YSc2In2N5 [Immm] / r²SCAN / average electron effective mass: 0.37 m0
tetragonal Hf3TiO8 [I-42m, tetragonal] / GGA-PBE / average electron effective mass: 2.94 m0